HSEsol predicts that the Hf-Nb-Mn-Ru compound HfNb5Mn4Ru2 in I4mm (short dopant–dopant distance) (remark: doubtful: it includes the strain energy of another functional's geometry) has an E(pair) − E(isolated defects) of -0.238 eV.
hybrid DFT (HSE06) gives the Zr-Ru compound ZrRu17 in C2/m (short dopant–dopant distance) (remark: doubtful: it includes the strain energy of another functional's geometry) an E(pair) − E(isolated defects) of 0.329 eV.
PET-OMat-S (machine-learned potential) gives the Y-Zr-In compound Y9ZrIn6 in P1 (dopants far apart) an E(pair) − E(isolated defects) of 0.650 eV.
HSE12s gives cobalt aluminum cadmium silicide (Co6Al5CdSi3) in P31m (dopants far apart) (remark: doubtful: it includes the strain energy of another functional's geometry) an E(pair) − E(isolated defects) of -0.206 eV.
HISS predicts that YMg7C8N16 in C2/m (middle dopant–dopant configuration) (remark: doubtful: it includes the strain energy of another functional's geometry) has an E(pair) − E(isolated defects) of -2.654 eV.
r²SCAN0 predicts that Ba6Ni2SiO7 in P1 (dopants far apart) (remark: doubtful: it includes the strain energy of another functional's geometry) has an E(pair) − E(isolated defects) of -4.757 eV.
DFT (r2SCAN) predicts that the Sr-Ag-Zn-Ga compound Sr3Ag3Zn7Ga in P1 (short dopant–dopant distance) (remark: doubtful: the reference from which the result counts may be unsound) has an E(pair) − E(isolated defects) of 0.038 eV.
DFT-PBEsol gives iridium tin phosphide (Ir4SnP11) in P1 (middle dopant–dopant configuration) (remark: doubtful) an E(pair) − E(isolated defects) of -0.239 eV.